DFT results

| formula | symmetry | case | theory | remark | result |
|---|---|---|---|---|---|
| Mg3N2 | P63/mmc | +3% biaxial strain in the (0001) plane | r2SCAN | - | wavenumber of the lowest-lying optical phonon at the Brillouin zone centre (negative if imaginary) 146.4 cm^-1 |
| inverse spinel Cd2SnO4 | Imma | - | HSE06 | doubtful: it includes the strain energy of another functional's geometry | formation energy from the elements -1.37 eV atom⁻¹ |